DFT results

H2O2-induced W–N bond breaking without O–O dissociation at an oxidized tungsten nitride surface in water (cluster model: WO2(OH)-NHWO2OH), 3 further explicit waters, etchant at 1 mol/L, a path on which the metal first binds the new group by LC-ωPBE-D3(BJ)/SMD//B3LYP-D4 (remark: this method missed its lab check; the change with temperature is unreliable; the metal has fewer neighbors than in many solids, so may react far more easily than its film; the metal may hold too few waters; ωB97M-V's barriers on metals are below measured ones; forms with a further bridge, which can be much lower, were left out) => log10 of the Eyring rate constant per bond (s⁻¹) at 80 °C and 1 M etchant 7.6